Computed values

When InNi4Si3Y2 in P-4m2, #115 is calculated with LAK (remark: doubtful: it includes the strain energy of another functional's geometry), the formation energy is -0.58 eV atom⁻¹.
We ran r2SCAN+D3(BJ) on LiNaO4PTl in I-4, #82 (remark: doubtful: it includes the strain energy of another functional's geometry) and found that its formation energy is -2.14 eV atom⁻¹.
We ran mBEEF on MgO16P4Sn2Zn in C2/m, #12 (remark: doubtful: it includes the strain energy of another functional's geometry) and found that its formation energy is -2.38 eV atom⁻¹.
We ran MACE-MPA-0 (machine-learned potential) on CCdZnZr4 in P-1, #2 and found that its formation energy is -0.39 eV atom⁻¹.
We ran PBEsol on Ge2O8SiSn in Cmmm, #65 and found that its formation energy is -1.99 eV atom⁻¹.
We ran PET-OMat-S (machine-learned potential) on AgNi2Sn2 in P3m1, #156 and found that its formation energy is -0.15 eV atom⁻¹.
When Sn3PtNi12 in P4/mmm is calculated with PBEsol, the formation energy is -0.17 eV atom⁻¹.
When Ni5Ti in Cmmm, #65 is calculated with PBEsol, the formation energy is -0.32 eV atom⁻¹.
We ran PET-OMat-S (machine-learned potential) on Ag2BrI in P4/mmm, #123 and found that its formation energy is -0.35 eV atom⁻¹.
When C14H20MnN2O10 in P-1 is calculated with r2SCAN (remark: doubtful: it includes the strain energy of another functional's geometry), the formation energy is -0.62 eV atom⁻¹.
When Al2As3In2N in P3m1, #156 is calculated with HSE06 (remark: doubtful: it includes the strain energy of another functional's geometry), the formation energy is -0.28 eV atom⁻¹.
We ran SOGGA11 on HfSc6Zr in Pmm2, #25 (remark: doubtful: it includes the strain energy of another functional's geometry) and found that its formation energy is 0.03 eV atom⁻¹.